Computed values

* an isolated pair of neutral B and S atoms, lowest electronic state found, relative to the separate atoms: scalar-relativistic LDA (remark: not checked against measurements) interaction energy (1.3 Å apart) -3.572 eV, interaction energy (1.4 Å apart) -5.733 eV